First-principles data

According to LAK + Boltzmann transport with a constant mean free path, AuGa intermetallic (space group Pnma, No. 62) (r2SCAN structure, axes b < a < c) (remark: not checked against measurements) has a transverse orbital magnetoresistance Δρ/ρ at Bλ = 100 T nm (averaged over three axes) of 1.9 %, a transverse orbital magnetoresistance Δρ/ρ at Bλ = 1000 T nm (averaged over three axes) of 43 %, an orbital contribution to the longitudinal magnetoresistance at Bλ = 100 T nm, averaged over x, y and z of 0.82 % and an orbital contribution to the longitudinal magnetoresistance at Bλ = 1000 T nm, averaged over x, y and z of 16 %. According to ωB97M-V//ωB97X-D3(BJ), the gas-phase reaction e + NiOBr → NiO + Br⁺ + 2e (remark: not checked against measurements) has a 0 K thermochemical limit for the reaction of 14.64 eV. At the one-shot HSE06 on r2SCAN+rVV10 orbitals and geometries level, a vacuum-separated HfO2 (110) slab containing 7 cation planes and constructed from the tetragonal structure (space group P42/nmc) (indexed on a 3.6 × 3.6 × 5.2 Å cell, bare, held to its symmetry) (remark: not checked against measurements; keeps its phase only while its symmetry is held; the k-mesh can miss a band edge) shows an IP (average of both sides) of 8.30 eV, an E_vac − E_CBM averaged over both faces of 3.07 eV and a computed bandgap energy (counting any surface states) of 5.22 eV. According to rev-vdW-DF2, the reaction NH3* → NH2* + H* on Ir(111) precovered with 1.9 (MeCp) per nm² (1.61 nm² cell) (remark: this method missed its lab check on clean surfaces' barriers; any barrier to entering the layer is left out) has a saddle-point energy with respect to the gaseous reactant of 0.20 eV. According to LAK, lithium boride (LiB) (space group P63/mmc, No. 194) (remark: not checked against measurements; the lattice has imaginary phonons at 295 K in one or more functionals) has an a-axis ρ₀λ figure of merit in the constant-mean-free-path approximation of 66.0 ×10⁻¹⁶ Ω m², a ρλ along the c axis at constant λ of 7.14 ×10⁻¹⁶ Ω m² and a direction-averaged ρ₀λ product (constant mean free path approximation) of 17.6 ×10⁻¹⁶ Ω m². According to r2SCAN on HSE06 geometries, the complex formed by hydrogen in an interstitial position and fluorine in an interstitial position in indium gallium zinc oxide (InGaZnO4) (space group P2/m, No. 10) (Ga and Zn ordered in rows, charge +1, spin 1/2, about C1 symmetry, nucleus: F with 2 Zn at 1.96 to 1.99 Å, 1 Ga at 2.02 Å and 1 H at 2.08 Å, part of the defect, 4.31 Å from the atom with the most spin) (remark: a lower, rearranged state exists; in a test radical the isotropic part was over 25% off the all-electron value) has an isotropic ¹⁹F hyperfine coupling constant of 33.4 MHz and an anisotropic hf coupling A_aniso of ¹⁹F (A∥ = A_iso + 2A_aniso) of 32.3 MHz. According to HISS, an O vacancy with 2 N in place of 2 O beside it near the interface of amorphous Al2O3 on amorphous InGaZnO4 (1.5 Å into the amorphous InGaZnO4 from interface 1) (remark: one site in one model; the defect moves or rebonds away from this site; the same calculation in HSE06 missed its lab check) has a defect level (+4/+3) above EV of a-InGaZnO4 of 1.47 eV. According to detailed balance with unit sticking on rev-vdW-DF2, N2_ads on cobalt (0001) (remark: this method missed its lab check on binding energies) has a log10 of the thermal desorption rate constant k_des in s⁻¹ at 200 °C of 9.7, a log10 of the thermal desorption rate constant k_des in s⁻¹ at 300 °C of 10.6 and a log10 of the thermal desorption rate constant k_des in s⁻¹ at 400 °C of 11.2. At the r2SCAN+rVV10 level, the NF3/β-Ga2O3(010) adsorption system, bare surface (coverage 0.73 per nm², reacted: split into NO (with O from the surface, unbound) and 3 × F (on Ga), 3 F-N bonds opened) (remark: not checked against measurements; the surface is metastable, as it has a lower form; other products may be lower) shows an energy change on reactive adsorption of the gas-phase molecule (negative if exothermic) of -7.70 eV. According to PBEsol on r2SCAN geometries, vacancy-mediated zinc diffusion in hafnium nitride (HfN) (space group Fm-3m, No. 225) (on Hf's site, paired with a vacancy of Hf) (remark: not checked against measurements) has an impurity–vacancy binding energy (positive if attractive) of 0.11 eV. At the HSE06 at r2SCAN's lattice level, the complex formed by a missing yttrium atom and aluminum incorporated on the yttrium sublattice in cubic Y2O3 (charge -3, C1 symmetry, local vibrational mode: the highest of 2 found about its light atoms, mainly a stretch of O-Al) (remark: its lab check passed, but had no case like this) shows a harmonic vibrational frequency of 745 cm-1. According to r2SCAN + T-matrix and Boltzmann transport, gold in an interstitial position in diamond cubic Si (space group Fd-3m, No. 227) (charge +1, no free-carrier scattering, 1e20 defects/cm³) (remark: this method missed its lab check on dopants that give free carriers; rough, as an atom is too loosely held to be harmonic) has a lattice contribution to the thermal conductivity at 200 K of 55.4 W m-1 K-1, a lattice contribution to the thermal conductivity at 400 K of 38.9 W m-1 K-1 and a lattice contribution to the thermal conductivity at 600 K of 30.5 W m-1 K-1. According to TASK on r2SCAN geometries, InP (F-43m) with Te on 3.12% of the P sites (6.1×10²⁰ cm⁻³) (periodic array of neutral dopants, at the undoped r2SCAN+rVV10 lattice, no spin-orbit coupling) (remark: the same calculation in HSE06 missed its lab check) has a computed band-gap change ΔEg for jellium electron doping of the pure host to the same carrier concentration of -0.022 eV. According to transition-state theory on r2SCAN+rVV10, the reaction Ta-O + H2 → Ta-H + H-O of one molecule with one Ta-O bond in Ta2O5 in non-crystalline form (at one 1.92 Å bond picked for a low transition state, with the attacked Ta bonded to 5 O, and the leaving O to 2 Ta at an angle of 132° to the bond) (remark: not checked against measurements; a learned potential made the glass; reducing the cations instead may be far more favourable; the attacked bond doesn't fully break; no tunnelling or back reaction) has a log₁₀ A (pre-exponential factor A in s⁻¹, with zero-point correction, 25 °C) of 13.1, a log₁₀ A (pre-exponential factor A in s⁻¹, with zero-point correction, 400 °C) of 12.7 and a log₁₀ A (pre-exponential factor A in s⁻¹, with zero-point correction, 900 °C) of 12.5. According to binary-encounter-Bethe (BEB) theory on Hartree-Fock orbitals with an ωB97M-V threshold, gaseous MoO(NH2) (name: amidooxomolybdenum) (remark: not checked against measurements; Hartree-Fock's electronic state may differ from DFT's) has a total ionisation cross section σ_ion for 8 eV electrons of 0.0425 Å², a total ionisation cross section σ_ion for 10 eV electrons of 0.319 Å², a total ionisation cross section σ_ion for 12 eV electrons of 0.716 Å², a total ionisation cross section σ_ion for 15 eV electrons of 1.61 Å², a total ionisation cross section σ_ion for 20 eV electrons of 3.40 Å² and a total ionisation cross section σ_ion for 30 eV electrons of 5.88 Å². At the HSE06 on r2SCAN+rVV10 geometries level, layered-hexagonal GaN with zero layer buckling imposed (clamped to the wurtzite phase's (0001) plane at -3% biaxial strain) (remark: not checked against measurements) shows a valence band maximum relative to that of the wurtzite film, aligned at the anions of -0.28 eV and a conduction band minimum relative to that of the wurtzite film, aligned at the anions of -0.80 eV. At the HSE06 hybrid DFT level, cation-codoped polar orthorhombic HfO2 containing Sc (6.25% of cation sites) and Nb (6.25% of cation sites) (stress-free, one quasi-random Hf28Sc2Nb2O64 cell, single domain, axis 1 the long one and 3 along the polarization as counted from fluorite) (remark: not checked against measurements) shows a piezoelectric tensor component e33 of -1.32 C/m², a piezoelectric tensor component e31 of -2.16 C/m², a piezoelectric tensor component e32 of -1.51 C/m², a piezoelectric tensor component e15 of -0.37 C/m² and a piezoelectric tensor component e24 of 0.57 C/m². At the HSE06 hybrid DFT level, wurtzite-type Al0.75Sc0.25N doped with titanium on 8.33% of the cation sites and carbon on 8.33% of the anion sites (stress-free, one quasi-random Al32Sc12Ti4C4N44 cell) (remark: not checked against measurements) shows a cell length a of 3.262 Å and a unit-cell parameter c of 4.957 Å. According to r2SCAN+rVV10, pseudomorphic Fe/Pd(111) (3 monolayers) (remark: the slab's magnetism may be an artefact) has a Φ of 4.38 eV, a min. distance, first deposited layer to substrate palladium atoms of 2.58 Å, a QTAIM (Bader) charge per atom of the first layer of 0.30 e, an absolute Hirshfeld spin moment per atom of the top layer of 3.09 Bohr magnetons and a top-layer εd relative to EF of -1.23 eV. At the ωB97M-V//ωB97X-D3(BJ) level, the electron-induced dipolar dissociation of gaseous TiF4(C2H4) into F⁻ and TiF3(C2H4)⁺ (remark: not checked against measurements) shows a 0 K thermochemical limit for the reaction of 9.74 eV. According to transition-state theory on rev-vdW-DF2//r2SCAN+rVV10, the reaction MoCl5 → MoCl4* + Cl* at a full inhibitor layer of pyridine (bound by pyridine → C5H4N* + ½ H2; 4.7 per nm²) on clean (111) facet of Cu (1.48 nm² cell, gas at 10 Pa) (remark: not checked against measurements; each molecule is taken to wait as the bound ion; from a constrained structure, not a true saddle; the adsorbed precursor is ionized, so this holds only at about one per cell; the inhibitors move aside, over an unknown barrier; the top may be a constrained point on the way into the layer; with estimated vibrations) has an Arrhenius activation energy at 400 °C, relative to the adsorbed state of 1.56 eV, a common logarithm of the forward reaction rate coefficient (per second, from the adsorbed state) at 400 °C of 0.7 and a log10(r_fwd / s⁻¹) per site at 400 °C, reverse reaction neglected of 0.7. At the r2SCAN ΔSCF on r2SCAN+rVV10 geometries level, an N atom (in C4H13N2Si; bonded to 2 C and Si; accepting an H bond from O; one of 2 alike) of the adsorbed product of the step O-H* + SiH(NMe2)3 → O-SiH(NMe2)2* + HNMe2 on α-Al2O3 (0001) (hydroxylated, bridging OH: 15.3 nm⁻²) (coverage 0.73 per nm²) (remark: not checked against measurements; the product may have lower forms) shows a N 1s core-level shift relative to N bonded to 2 C and Si in gas-phase SiH(NMe2)3 of -0.67 eV, an initial-state shift ΔE_init(N 1s) relative to N bonded to 2 C and Si in a free SiH(NMe2)3 molecule of 0.14 eV and a final-state (screening) part of the N 1s shift (relative to N bonded to 2 C and Si in gaseous SiH(NMe2)3) of -0.81 eV. According to r2SCAN+rVV10, the 180° domain boundary on (10-10) in wurtzite Al0.833Mg0.083Ti0.083N (the zigzag inversion boundary IDB*, one random arrangement of 216 sites) (remark: not checked against measurements; the path didn't fully converge) has a mean ΔEDW,mig (flat wall, single step) of 385 mJ/m². At the r2SCAN-D4//ωB97X-D3(BJ) level, the product complex of the gas-phase abstraction ReF6 + SiH3 → ReF5 + SiH3F (triplet) (remark: not checked against measurements; strong spin-orbit coupling is left out) shows a H(298 K) − ΣH(free reactants, 298 K) of -259.2 kJ/mol. According to HISS, the nitrogen-on-oxygen substitutional defect in amorphous indium-gallium-zinc oxide (In:Ga:Zn molar ratio of 3:2:1) (at an O site originally bonded to Zn at 2.01 Å, In at 2.04 Å, In at 2.10 Å) (remark: a learned potential made the glass; not checked against measurements, and a related check on crystals missed; a single hole may be bound too weakly; one site in one model) has a (+/0) defect level below the bottom of the conduction band of 1.14 eV, a (0/−) defect level below the bottom of the conduction band of 1.30 eV, a (+/0) defect level above the top of the valence band of 1.93 eV and a (0/−) defect level above the top of the valence band of 1.77 eV. At the ωB97M-V//ωB97X-D3(BJ) level, the NbCl3 + O⁺ dissociation channel of isolated NbOCl3⁺ (remark: not checked against measurements) shows a D(0 K) of 9.44 eV. At the LAK on r2SCAN geometries level, an O atom (bonded to 1 In and 2 Ga at 1.85 to 2.13 Å) in amorphous multicomponent oxide with In, Ga and Zn cations in a mole ratio of 1:1:2 (defect-free, quenched sample 1) (remark: such values missed their lab check; a learned potential made the glass) shows a ¹⁷O quadrupole coupling constant (C_Q) of 4.92 MHz. At the GGA-PBEsol level, Si substituting for Ni at the coincidence interface of NiAl(110) with bcc Ta(110) (one solute atom per 0.70 nm², matched at 2:3 surface cells, rotated by 0°, Ta strained by 0.1% and 0.1%) (remark: not checked against measurements; an idealized interface, with no sites tried inside the Ta; a lower, rearranged form isn't counted; the solute relaxes over 1 Å off that site) shows a lowest segregation energy, referenced to a substitutional site in bulk NiAl (negative values favour segregation) of -1.22 eV. According to r2SCAN+rVV10, the reaction N-H* + HfCl4 → N-HfCl3* + HCl (first ligand exchange) on θ-TaN(0001), with a full layer of NH in the places of the next N (0.89 nm² cell) (remark: this method missed its lab check on barriers) has an energy of the transition state above the separated reactants of -1.14 eV. At the DFT-LDA level, the 8-formula-unit SrTiO3 perovskite supercell with 4 Y substituted for Sr and 4 Al for Ti (one quasi-random cell, stress-free, space group P1, pseudocubic axes a ≤ b ≤ c) (remark: the same calculation in r2SCAN+rVV10 missed its lab check; the cell is polar, so this may be a frozen ferroelectric's response; omits the quantum motion that keeps real SrTiO3 non-polar) shows a frequency of the a-polarised soft phonon of 147 cm-1, a soft-mode frequency along the b axis of 212 cm-1, a soft-mode frequency along the c axis of 75 cm-1, a ratio of the soft-mode dielectric strength to the ionic permittivity along a of 0.24, a b-axis soft-mode contribution normalized to the b-axis ionic dielectric constant of 0.11 and a Δε_soft/ε_ion along c of 0.20. According to r2SCAN+rVV10, an O vacancy near the interface of amorphous HfO2 on monolayer WSe2 (6.3 Å into the amorphous HfO2 from interface 2, at a site bonded to 3 Hf) (remark: one site in one model; a metastable level in HSE06; the glass itself may hold the carrier; the same calculation in HSE06 missed its lab check) has an ε(+1/0) − E_VBM (monolayer WSe2) of 1.13 eV. At the PBE0-D3(BJ)//ωB97X-D3(BJ) level, gaseous NiCpF (name: (cyclopentadienyl)fluoronickel) (remark: not checked against measurements; the double hybrid and the other functionals disagree) shows an adiabatic electron affinity of 1.14 eV.